Computed values

glassy InGaZnO4, O atom (bonded to 1 In, 1 Ga and 1 Zn; 3.58 Å from the defect) at interstitial H (charge -1; as a hydroxyl; nearest metals Ga at 2.3 Å, In at 2.8 Å, In at 2.9 Å, In at 3.2 Å and In at 3.3 Å); r²SCAN (remark: not checked against measurements; a learned potential made the glass; it may ionize in a larger cell; metals trap two of the electrons, and in HSE06 such forms are almost never as stable as charge +1; without the cell's charged background, about 0.2 eV higher per unit of positive charge; with the core hole its sign may differ); O 1s binding energy shift in the initial-state approximation, relative to the O mean in the pristine film 0.09 eV; O 1s binding energy shift in the initial-state approximation, relative to the same atom without the defect -0.01 eV
otherwise H-covered Si(001)-(2×1) with SB steps (rebonded), reaction SiH4(g) → SiH3* + H* (dissociative adsorption) at two neighbouring rebonded atoms at a step's foot (bare Si and bare Si), surface supercell of 4.73 nm²; RPBE//r²SCAN+rVV10 (remark: not checked against measurements); adsorption energy before reaction, E(adsorbed) − E(separated) 0.11 eV; reaction energy ΔE, separated reactants → product -2.10 eV
In-substituted AlN in the rocksalt structure (In cation-site fraction 16.7%), stress-free, Al40In8N48 SQS supercell, one configuration; HSE06 on r²SCAN+rVV10 geometries (remark: not checked against measurements); VBM relative to wurtzite, aligned at the anions 0.11 eV; ΔCBM vs. wurtzite, anion alignment 1.48 eV
In(CH4N2S)(H2O)5³⁺ (aq), octahedral, singlet, ligand bound by 1 S; ligand, in any protonation state: thiourea; ωB97M-V/SMD//B3LYP-D4 with no outer waters; HOMO energy -10.138 eV; lowest unoccupied molecular orbital (LUMO) energy (state may be diffuse) -0.333 eV; continuum-model energy of solvation -1808.6 kJ/mol; molecular dipole moment referenced to the center of mass 11.71 D
the gas-phase dissociation Ir(thd)(CO)⁻ → Ir(thd)⁻ + CO, thd: 2,2,6,6-tetramethyl-3,5-heptanedionato; ωB97M-V//ωB97X-D3(BJ) (remark: not checked against measurements; far from the other functionals; a ground state's spin is unsure); dissociation energy D_0 3.92 eV
TS of the oxidative addition Co(CH2CHCH2)(CO)2(g) + SiH2Cl2(g) → Co(CH2CHCH2)(SiH2Cl)Cl(CO)2(g), on the singlet potential energy surface; ωB97X-D3(BJ); abs(ν_imag) 106 cm-1; sum of Hirshfeld atomic charges Σq over the fragment from reactant 1 0.06 e
amorphous Ga-Zn oxide (Ga:Zn = 2:1), Zn atom (neighbours O at 1.94, 1.98, 2.05, 2.22 and 2.27 Å; nearest metal Ga at 3.12 Å; 3.34 Å from the defect) at an O vacancy holding one H (charge 0; as H on metal; the missing O was bonded to 2 Ga and 1 Zn; nearest metals Ga at 1.6 Å, Ga at 1.8 Å, Zn at 2.1 Å, Ga at 3.2 Å and Ga at 3.3 Å); r²SCAN (remark: not checked against measurements; a learned potential made the glass; the isotropic part lacks core polarization; this form is never the stable one in HSE06); A_iso(⁶⁷Zn) 13.4 MHz; ⁶⁷Zn HFC tensor principal value of least magnitude 11.9 MHz; ⁶⁷Zn hyperfine tensor eigenvalue of second-largest magnitude 12.6 MHz; largest-magnitude ⁶⁷Zn A-tensor principal component 15.7 MHz
the reaction Ru(cyclo[C(CHCH3)CHCHCHCH])* → Ru* + cyclo[C(CHCH3)CHCHCHCH]* on Ru(0001); optB88-vdW//rev-vdW-DF2 (remark: this method puts whole depositions too far uphill); ΔE_r (each adsorbed species calculated separately) -0.51 eV
monoclinic HfO2 (P21/c), Ni on Hf's site, charge -2, spin 1, about C1 symmetry, nucleus: Ni with 4 O at 1.97 to 2.20 Å, part of the defect and with the most spin; HSE (remark: transition-metal guests' couplings missed their lab check; much of the isotropic part may be the PAW potential's error; the orbital term is left out, and may be large); ⁶¹Ni isotropic hyperfine coupling constant a_iso 72.6 MHz
La,F-codoped polar orthorhombic HfO2 (Pca2₁) with La on 12.5% of cation sites and F on 6.25% of anion sites, stress-free, single Hf28La4O60F4 special quasirandom structure, collective polarization reversal through the Pbcm intermediate with oxygen crossing the cation planes; GGA-PBEsol (remark: not checked against measurements); ferroelectric switching energy barrier 149.5 meV per formula unit; relative energy of the reversed state (initial state = 0, dopants not redistributed) 19.3 meV per formula unit; half of the polarisation reversal 2P_s along the c-axis 65.5 μC cm⁻²
interstitial H in amorphous In-Ga-Zn oxide (In:Ga:Zn = 2:1:2), 161-atom sample no. 7; HSE06 + transition-state theory with r²SCAN prefactors (remark: a learned potential made the glass; the activation energy is too high, to judge by measurements); log10 of the defect diffusivity in cm²/s, charge +1, 100 °C -19.5; log10 of the defect diffusivity in cm²/s, charge +1, 200 °C -15.5; log10 of the defect diffusivity in cm²/s, charge +1, 300 °C -12.9; log10 of the defect diffusivity in cm²/s, charge +1, 400 °C -11.1
orthorhombic Nb5B6 (Cmmm, #65), structure optimized with r2SCAN, axes chosen so that b > c > a; r²SCAN + Boltzmann transport with a constant mean free path (remark: this method missed its lab check); ordinary Hall effect (OHE) coefficient in a weak a-axis magnetic field at 295 K (negative for electrons) -5.04 ×10⁻¹⁰ m³/C; ordinary Hall coefficient R_0 at 295 K in a weak field parallel to b (negative for electron-like carriers) -2.62 ×10⁻¹⁰ m³/C; initial slope dρ_H/dB of the ordinary Hall resistivity at 295 K for B ∥ c (negative if electron-like) -0.971 ×10⁻¹⁰ m³/C; low-field ordinary Hall constant at 295 K, averaged over field directions (positive if hole-like) -2.88 ×10⁻¹⁰ m³/C
Si–Ge bond oxidation in Si(SiH3)2(OH)-GeH3 (SiGe cluster model) by aqueous H2O2, with 3 extra water molecules treated explicitly, 1 mol L⁻¹ etchant, oxidation via a multistep mechanism; PBE0-D3(BJ)/SMD//B3LYP-D4 (remark: this method missed its lab check); Gibbs energy change ΔG for forming the prereaction complex from the separated reactants at 25 °C 10.9 kJ/mol; ΔG(INT1, adduct) at 25 °C relative to separated reactants 72.0 kJ/mol; Gibbs free energy of the second transition state (H transfer) relative to the separated reactants at 25 °C 76.1 kJ/mol; second-intermediate free energy referenced to the free reactants (adduct, 25 °C) 75.5 kJ/mol; Gibbs energy of the third transition state relative to the separated reactants (Ge-O forms, Si-Ge breaks, O-O breaks and 2 H transfers, 25 °C) 82.9 kJ/mol; Gibbs free energy of the product complex relative to the separated reactants at 25 °C -410.7 kJ/mol
monoclinic ordered In0.125Al0.875N (Cm, #8), W on the In site, ordered compound, μ_i set to the pure elements; rev-vdW-DF2 with HSE06 band edges (remark: not checked against measurements); defect formation enthalpy with the Fermi energy at midgap 0.97 eV; most stable charge state with the Fermi level at midgap 2 e
ligand substitution [La(H2O)9]³⁺ + NO3⁻ → [La(NO3)(H2O)7]²⁺ + 2 H2O in water, ligand, in any protonation state: nitrate; r²SCAN-D4/SMD//B3LYP-D4 with 12 explicit outer waters (remark: the same calculation in ωB97M-V/SMD missed its lab check; the method's mean absolute error on like measurements is 1.9 log units); base-10 logarithm of the binding constant K at 25 °C 3.1
Au_Ti substitutional defect in amorphous TiN, unweighted average over sites; PBEsol on r²SCAN geometries (remark: not checked against measurements; a learned potential made the glass; some hops differ from the host atom's; other atoms move most in some hops; some hops don't start from their lowest state; sites were chosen for an easy hop of the host's atom); activation energy of the vacancy hop relative to that of Ti itself (difference in barriers minus vacancy binding) -1.23 eV
one fluorine atom introduced into the amorphous WN structure, averaged over structural models, excluding tunneling; PBEsol + harmonic transition-state theory on rescaled r²SCAN geometries and vibrations (remark: not checked against measurements; a cell of the glass isn't fully settled; for H in metallic glasses such barriers are mostly above the measured ones; a learned potential made the glass; may be off by several orders of magnitude); log10 diff. coeff. (m²/s) at 25 °C -52.7; log10 diff. coeff. (m²/s) at 100 °C -43.4; log10 diff. coeff. (m²/s) at 400 °C -27.1
clean Rh(111), C atom (bonded to 3 H and C) of intact adsorbed EtOH, adsorbate coverage of 1.01 per nm²; RPBE ΔSCF on r²SCAN+rVV10 geometries; C 1s BE (vs. E_F, one-point calibration to experiment) 284.62 eV
amorphous Si3N4 surface with 4.3 NH2 nm⁻² and 4.3 NH nm⁻², reaction [C4H11N]* + MoO2Cl2 → [C4H11N]·MoO2Cl2 at a full inhibitor layer of butylamine (bound by BuNH2 → C4H11N*; 1.7 per nm²), less one molecule per cell,, in-plane cell area 1.16 nm², pressure of the gas 10 Pa; transition-state theory on HSE06-D3(BJ)//r²SCAN+rVV10 (remark: not checked against measurements; its edge-sharing tetrahedra may be unusually reactive; one patch of a glass that a learned potential made; the reference layer relaxed to a lower form; the slab has a lower form; with estimated vibrations); log10 of the net turnover frequency in s⁻¹ at 250 °C, neglecting competing reactions -8.0; log10 of the net turnover frequency in s⁻¹ at 400 °C, neglecting competing reactions -3.7; log10 of the net turnover frequency in s⁻¹ at 550 °C, neglecting competing reactions -2.9
Cl-passivated Si(001)-(2×1), reaction P(SiH3)3(g) + Cl* → P(SiH3)2* + SiH3Cl(g) (exchange with a surface group; the two bonds swap partners) at a surface Ge atom next to Ge, surface supercell of 2.36 nm²; r²SCAN+rVV10; zero-point correction to E_a from the adsorbed state 0.07 eV; zero-point correction to E_TS, with the separated reactants as the zero of energy 0.08 eV; zero-point vibrational contribution to ΔE_ads in the pre-reaction state 0.02 eV; ZPE contribution to the overall reaction energy, with reactants and products both at infinite separation 0.04 eV
C vacancy near the SiO2/4H-SiC interface, with SiO2 on both polar faces, depth 5.8 Å in 4H-SiC from interface 2, C-face (000-1) 4H-SiC/SiO2, 4-fold Si-coordinated site; HSE (remark: one site in one model; this method missed its lab check); isotropic part of the 29Si hyperfine tensor at the atom with the largest spin, charge state -1 -329.6 MHz
free-standing (110) film of 5 cation layers cut from zinc blende (F-43m) AlN, 4.4 x 4.4 x 4.4 Å reference cell for hkl, uncovered surfaces; one-shot HSE06 on r²SCAN+rVV10 orbitals and geometries (remark: not checked against measurements; the k-mesh can miss a band edge); electron affinity (EA) based on the bulk conduction band edge, averaged over the top and bottom surfaces 2.69 eV
H3PO4 + Ge(OH)(GeH3)3 → H2O + P(O)(OH)2(OGe(GeH3)3) in aqueous solution, 1 mol dm⁻³ in pure water, undissociated forms, no explicit solvent; ωB97M-V/C-PCM//B3LYP-D4 (remark: checked against only a few measurements); reaction free energy at 25 °C -5.3 kJ/mol
cubic boron monoarsenide (F-43m, #216), B vacancy, M_tot = 1 μ_B at q = -2, M_tot = 0 μ_B at q = -3; DD-r²SCAN + one-dimensional multiphonon theory with HSE06 coupling (remark: the carrier changes its orbital on the way; such values missed their lab check badly, and real capture can be far faster); electron-capture cross section of the -2 charge state at 300 K, direct multiphonon process 4.3e-20 cm²
gas-phase reaction e + Si(SH)4 → SH⁺ + Si(SH)3 + 2e; CCSD(T)//ωB97X-D3(BJ) (remark: not checked against measurements); thermochemical threshold E_th(0 K) 14.04 eV
interstitial H near the interface of SiO2 on Si(111), 2.5 Å into the Si from interface 2, bonded to 2 Si at charge +1, bonded to 1 Si at charge -1; r²SCAN (remark: one site in one model; the same calculation in HSE06 missed its lab check); spacing of the (q/q−1) and (q+1/q) charge transition levels, U_eff = ε(q/q−1) − ε(q+1/q), at q = 0 -0.05 eV
amorphous indium gallium zinc oxide with an atomic ratio of In:Ga:Zn = 1:1:2, Zn atom (neighbours O at 1.86, 1.88 and 2.00 Å; nearest metal Zn at 3.00 Å; 1.99 Å from the defect) at an O vacancy (charge +1; the missing O was bonded to 2 In and 2 Zn; nearest metals Zn at 2.0 Å, In at 2.1 Å, In at 2.3 Å, Zn at 2.5 Å and In at 3.2 Å); LAK on r²SCAN geometries (remark: not checked against measurements; a learned potential made the glass; the isotropic part lacks core polarization; this form is never the stable one in HSE06); A_iso(⁶⁷Zn) 30.4 MHz; ⁶⁷Zn HFC tensor principal value of least magnitude 23.5 MHz; ⁶⁷Zn hyperfine tensor eigenvalue of second-largest magnitude 27.0 MHz; largest-magnitude ⁶⁷Zn A-tensor principal component 40.8 MHz
amorphous Ga-Zn mixed oxide with a molar Ga-to-Zn ratio of 1:5, Zn atom (with a share of the trapped electrons; neighbours O at 1.95, 2.09 and 2.10 Å; nearest metal Zn at 2.46 Å; 3.05 Å from the defect) at interstitial H (charge -1; as a hydroxyl; nearest metals Zn at 2.5 Å, Zn at 2.6 Å, Zn at 2.7 Å, Zn at 3.0 Å and Zn at 3.0 Å); r²SCAN (remark: such values missed their lab check; a learned potential made the glass; it may ionize in a larger cell; metals trap two of the electrons, and in HSE06 such forms are almost never as stable as charge +1); ⁶⁷Zn quadrupolar coupling constant C_Q -15.4 MHz; EFG tensor asymmetry 0.81
cyclo[C(CH2CH3)CH2CH2CHCHCH] adsorbed on Mo(321); rev-vdW-DF2; shortest adsorbate-to-substrate C–Mo bond distance 2.22 Å; shortest adsorbate-to-substrate H–Mo bond distance 2.06 Å; r_max(C–C), adsorbate-internal bonds 1.54 Å; internal C-H bond length of the adsorbate 1.15 Å
centrosymmetric orthorhombic (Pbcn) Hf0.5Zr0.5O2 with Sn dopants on 37.5% of the metal sites, stress-free, Sn12Hf10Zr10O64 SQS supercell, one configuration; DFT-LDA (remark: not checked against measurements; the monoclinic phase is strongly distorted); ΔE vs. monoclinic (P2_1/c) 31.8 meV per formula unit
low quartz (silicon dioxide), Zr on the Si site complexed with C on the O site, charge +2, atom: O with 1 C at 1.27 Å and 1 Si at 1.73 Å, 1.3 Å from the defect; HSE06 ΔSCF on r²SCAN geometries (remark: such values missed their lab check); O 1s core-level shift relative to the perfect crystal 3.65 eV
CH3CH(CH3)N on the Si-terminated (111) surface of NiSi2; rev-vdW-DF2 (remark: this method missed its lab check); ΔE_f (vs. CH4(g), NH3(g), H2(g)) 2.25 eV